Computed values

compound & symmetry & theory & remark & formation energy from the elements [eV per atom] \\
\hline
Ru2Ga3 & I4/mmm & r²SCAN+SOC & - & -0.35 \\
InO$_4$Sr$_2$ & I4/mmm & DFT-HSE06 & - & -1.95 \\
NiOSc$_2$ & R3m & RPA@PBEsol & doubtful: it includes the strain energy of another functional's geometry & -1.56 \\
Ba3Ti2S7 & I4/mmm & PET-OMat-S (machine-learned potential) & - & -1.72 \\
MoSi$_6$W$_2$ & Fmmm & DFT-PBEsol & - & -0.50 \\
Al$_5$As$_4$Sb & I$\bar{4}$m2 & optB88-vdW & doubtful: it includes the strain energy of another functional's geometry & -0.52 \\
TaNbN2 & Pmm2 & DFT-HSE06 & - & -1.26 \\
AlBGa$_4$N$_6$ & R3 & DFT-PBEsol & - & -0.73 \\
AgMg$_4$Rh & P4/mmm & SCAN+rVV10 & - & -0.36 \\
AlGaAs2O8 & I-4m2 & MACE-MPA-0 (machine-learned potential) & - & -1.65 \\
Mg2HfZn3 & P4/mmm & DFT-PBEsol & - & -0.13 \\
In2AsPSe8 & P1 & r²SCAN+D3(BJ) & - & -0.29 \\